Calculated properties

formula  symmetry  theory  wavenumber of the lowest-lying optical phonon at the Brillouin zone centre (negative if imaginary) [cm-1]
Ru2Co2Ni  I4mm  PET-OMat-S (machine-learned potential)  111.8
Sc4Ag2PdAl  R-3m  PBEsol  53.57